Q: What does BEEF-vdW give for monoclinic MoZr2Se3Te3 (Cm, No. 8) (remark: not the ground state)?
A: The ΔH_f is -0.75 eV atom⁻¹.

Q: What does SCAN+rVV10 give for hexagonal TiNbAlC (P6_3mc, No. 186)?
A: The ΔH_f is -0.75 eV atom⁻¹.